DFT results

gaseous La(NH2)(NEtMe)2, name: amidobis(ethylmethylamido)lanthanum / ωB97M-V//ωB97X-D3(BJ) / nitrogen 2p content of the orbital vacated by vertical electron removal 73 % / hydrogen 1s content of the orbital vacated by vertical electron removal 18 % / lanthanum 5d content of the orbital vacated by vertical electron removal 5 % / r.m.s. radius of the orbital that loses an electron on vertical ionisation 1.8 angstrom